{"formula": "Ba4SbP", "sg": "P4/mmm", "case": "using the Ba4AsP cell parameters", "xc": "DFT-r2SCAN", "electron-phonon resistivity at 300 K [μΩ cm]": 70.7}
{"formula": "HfTa3Nb2C6", "sg": "P3m1", "xc": "DFT-PBEsol", "electron-phonon resistivity at 300 K [μΩ cm]": 22.8}